formula  symmetry  theory  remark  magnetic moment per atom [μB/atom]
monoclinic Cu2CoSe3  C2  r²SCAN+rVV10  -  0.00
tetragonal Cu5In2Ga3S10  I-4  DFT-r2SCAN  -  0.00
monoclinic WMoN4  C2  DFT-r2SCAN  -  0.00
tetragonal Na6Co2O5  P42/mnm  r²SCAN+U  -  0.00
tetragonal Be4SiC3  I-4m2  DFT-r2SCAN  -  0.00
orthorhombic Cr2Te2S  Pbcn  r²SCAN+rVV10  -  1.20
rhombohedral MnGeTe3  R-3  DFT-r2SCAN  -  0.80
monoclinic Co2Mn2VO6(PO4)  C2  r²SCAN+U  -  0.00
monoclinic AlB3C3  C2/m  DFT-r2SCAN  -  0.00
trigonal YAl3S6  P-31m  r²SCAN+rVV10  -  0.00
Sr3PtTe4  Pmn21  DFT-r2SCAN  -  0.00
tetragonal MgTa  P4/mmm  DFT-r2SCAN  -  0.00
V3CrRu6Zn2  P-3m1  DFT-r2SCAN  -  0.00
tetragonal AlF  P4/mmm  DFT-r2SCAN  -  0.00
trigonal W2MoN5  P3  DFT-r2SCAN  -  0.00
monoclinic Mn2GeTaSe6  P21/m  r²SCAN+rVV10  the magnetic order is undecided  0.40